Calculated properties

At the r2SCAN level, LiIr(SO4)2 [C2/m] shows an effective mass of electrons along the crystallographic b axis of 0.63 mₑ, an electron effective mass me* at 14° from the (001) normal of 6.4 mₑ and an effective electron mass at 14° to the a direction of 14 mₑ.